First-principles data

At the r²SCAN, harmonic level, Y3Te2Se2 [C2/m] (element: Y) shows a root-mean-square displacement of Y along one axis at 298 K by r2SCAN of 0.094 Å.
At the r²SCAN+rVV10 level, TiLi2As2 [P-3m1, trigonal] shows a bulk modulus of 63 GPa.
According to the Boltzmann equation for a metal (on r²SCAN's electron-phonon coupling, with PBEsol's spin-orbit correction), Nb5Sb4 [I4/m, tetragonal] has a mean free path of electrons at 300 K in r2SCAN, with any correction for spin-orbit coupling of 4.9 nm, a phonon-limited resistivity at 300 K in r2SCAN, with any correction for spin-orbit coupling of 59.13 μΩ cm, a resistivity at 300 K of a square wire 8 nm wide in r2SCAN, with any correction for spin-orbit coupling of 64.8 μΩ cm, a Drude lifetime of the electrons at 300 K in r2SCAN, with any correction for spin-orbit coupling of 12.1 fs, a ratio of the highest to the lowest resistivity by direction of 1.55 and a phonon-limited resistivity at 300 K along the best direction of 45.22 μΩ cm.
At the r2SCAN level, Cd3Hg2SeS4 [I-4m2, tetragonal] shows an electron-phonon coupling λ with 0.1 holes per atom in r2SCAN of 0.20, a logarithmic mean energy of the phonons that couple with 0.1 holes per atom in r2SCAN of 6.3 meV, a superconducting temperature by anisotropic theory with 0.1 holes per atom in r2SCAN of 0.0 K and a superconducting temperature with 0.1 holes per atom in r2SCAN of 0.0 K.
According to r²SCAN+U, VMg2O3 [C2/m, monoclinic] has a volume of 10 Å³ per atom.
According to r2SCAN, BaZnGeSe4 [Ama2] has a volume of 29 Å³ per atom.
According to r2SCAN, Ag4CdIn [F-43m] has a volume of 20 Å³ per atom.
According to an optimally tuned hybrid (PBE-based, with a spin-orbit correction), NbTi2La2RbO10 [P4mm, tetragonal] has a calculated excess of the least direct gap over the band gap, by the optimally tuned hybrid of 0.04 eV.
According to r2SCAN, Y6As5S [C2/m] has a calculated band gap of 0.0 eV.
At the r²SCAN+rVV10 level, SnCu2BaSe4 [Ama2, orthorhombic] shows a quadrupole splitting of ¹¹⁹Sn of 0.32 mm/s.
At the r²SCAN+U with independent particles and r²SCAN+U's gap, where absorption reaches 1 per μm level, ferberite (FeWO4) [P2/c] (remark: by direct transitions alone, 0.27 eV above the indirect gap) shows a photon energy at which absorption reaches 1 per μm of 2.09 eV.
According to rev-vdW-DF2, Th2OsBr2 [R-3m] has a net moment of 0.0 μB per atom.